Calculated properties

compound, case, theory, remark, defect formation energy [eV]
HfZrO₃Te, "neutral hafnium vacancy (V_Hf) in a sheet, supercell size: 24 atoms, reference: pure elements", DFT (PBEsol), doubtful, 9.3